Formula  Symmetry  System  Method  Theoretical Eg^dir [eV]
Na2AlH5  P4/mmm, #123  +2.4% biaxial strain in the (110) plane  DFT-LDA  1.643
GeSb4S7  P-3m1, #164  -  HSE06 hybrid DFT  0.782